DFT results

1. surface reaction SiHN(C(CH<sub>3</sub>)(NCH<sub>3</sub>))(CH<sub>3</sub>)(ads) → Me-amd(ads) + SiH(ads) on RuSi(110) (CsCl structure type, Ru/Si termination), Me-amd: N,N'-dimethylacetamidinate: r2SCAN+rVV10//rev-vdW-DF2 (remark: not checked against measurements) ΔE of reaction with adsorbates at infinite separation 0.19 eV
2. clean TiN(100), reaction [C6H6N]* + Mo(PhEt)2 → [C6H6N]Mo(PhEt)* + PhEt (Mo(PhEt)2 = bis(ethylbenzene)molybdenum) at a full inhibitor layer of aniline (bound by aniline → C6H6N* + ½ H2; 4.5 per nm²), less one molecule per cell,, in-plane cell area 1.78 nm²: rev-vdW-DF2//r2SCAN+rVV10 (remark: not checked against measurements; a structure isn't fully relaxed) reaction energy with the products still adsorbed, referenced to the separated reactants 0.77 eV, overall energy change of reaction from isolated reactants to isolated products 1.30 eV
3. reaction AlH(acac)* → Al(acac)* + H* on Al/Ir-terminated IrAl(110), acac: acetylacetonate: r2SCAN+rVV10//rev-vdW-DF2 (remark: this method puts whole depositions too far uphill; a bond is so stretched that an adsorbate may be little more than its pieces) ΔE of reaction with adsorbates at infinite separation 0.00 eV
4. the reaction cyclo[C(CHCH3)CHCHCHCH]* → cyclo[C(CHCH3)CCHCHCH]* + H* on Si-terminated NiSi2(111): rev-vdW-DF2 (remark: not checked against measurements) ΔE of reaction with adsorbates at infinite separation 0.54 eV
5. the reaction AlHCl2* → AlHCl* + Cl* on Cu(111): RPBE//rev-vdW-DF2 (remark: this method puts whole depositions too far uphill) ΔE of reaction with adsorbates at infinite separation 0.38 eV
6. NH<sub>2</sub>* → NH* + H* over Rh(111) with a NH precoverage of 7.9 per nm², slab cell with a surface area of 1.01 nm²: r2SCAN+rVV10//rev-vdW-DF2 (remark: not checked against measurements; the layer rearranges into a higher form than its reference, and a lower one may exist; the slab's lower magnetic state isn't used) ΔE of reaction with adsorbates at infinite separation 0.49 eV
7. Si<sub>3</sub>H<sub>8</sub>* dissociation to SiH<sub>3</sub>SiHSiH<sub>3</sub>* + H* on Si-terminated RhSi(011), a MnP-type structure indexed with b < a < c: rev-vdW-DF2 (remark: not checked against measurements; an adsorbate has partly split) ΔE of reaction with adsorbates at infinite separation -1.17 eV
8. the reaction CH2NH2* → CH2* + NH2* on Ru(0001): RPBE//rev-vdW-DF2 (remark: not checked against measurements) ΔE of reaction with adsorbates at infinite separation -0.35 eV
9. reaction TiCpCl3* + SiCl3* → TiCpCl2* + SiCl4* on Si-terminated C54-TiSi2(111): r2SCAN+rVV10//rev-vdW-DF2 (remark: this method puts whole depositions too far uphill) ΔE of reaction with adsorbates at infinite separation 0.32 eV
10. the reaction CH3N(C)CH2C* + O* → CH3N(C)CHC* + OH* on Ni(111): rev-vdW-DF2 (remark: not checked against measurements) ΔE of reaction with adsorbates at infinite separation 0.20 eV
11. surface reaction Zn(C<sub>2</sub>H<sub>5</sub>)<sub>2</sub>F(ads) + MoOF<sub>3</sub>(ads) → MoO(C<sub>2</sub>H<sub>5</sub>)F<sub>3</sub>(ads) + Zn(C<sub>2</sub>H<sub>5</sub>)F(ads) on Mo(110): rev-vdW-DF2 (remark: this method puts whole depositions too far uphill; a bond is so stretched that an adsorbate may be little more than its pieces) ΔE of reaction with adsorbates at infinite separation 0.00 eV
12. CCC* dissociation into C2* and C* on the Si-terminated PtSi(011) surface (lattice parameters b < a < c): r2SCAN+rVV10//rev-vdW-DF2 (remark: not checked against measurements; the surface itself rearranges) ΔE of reaction with adsorbates at infinite separation 1.76 eV